{"compound": "Mg5Zn", "space_group": "R32, rhombohedral", "method": "r²SCAN+SOC", "remark": "doubtful", "mean density of states in a window of roughly ±0.4 eV centred on EF [states/eV per atom]": 0.304}
{"compound": "Cd2SSe(001) surface", "space_group": "Pmmn, orthorhombic", "system": "7.8-Å-thick slab", "method": "hybrid DFT (HSE06)", "theoretical Eg^dir [eV]": 0.772}
{"compound": "Sr2Cu2BiSb", "space_group": "C2/m, monoclinic", "method": "PET-OMat-S (machine-learned potential)", "cell volume per atom [Å3/atom]": 27.3}
{"compound": "titanium trialuminide", "space_group": "C2/m, monoclinic", "system": "Zr atom occupying a Ti lattice site, 1 out of 9", "method": "DFT (r2SCAN)", "unit cell dimension a [Å]": 5.060, "b-axis lattice constant [Å]": 2.923, "unit-cell edge length c [Å]": 9.149, "average distance from the impurity site to the 12 nearest atoms [Å]": 2.914, "lattice volume change on a per-atom basis [%]": 1.358}
{"compound": "Mg2HgZnS4(11-20) surface", "space_group": "P3m1, trigonal", "system": "4.0-Å-thick slab", "method": "DFT-PBEsol", "VBM depth below vacuum [eV]": 6.26}
{"compound": "K2CdCl4(100) surface", "space_group": "C2/m, monoclinic", "system": "22.9-Å-thick slab", "method": "hybrid DFT (HSE06)", "electron affinity (EA) [eV]": 1.96}
{"compound": "HgZn3SeTe3", "space_group": "Amm2, orthorhombic", "system": "Al atom occupying a Zn lattice site (next to 1 Se and 3 Te), 1 out of 12", "method": "DFT (r2SCAN)", "substitution energy [eV]": 0.80}
{"compound": "Pd6CuAs(100) surface", "space_group": "I4/mmm, tetragonal", "system": "6.1-Å-thick slab", "method": "DFT-PBEsol", "E_surf [J m⁻²]": 1.57}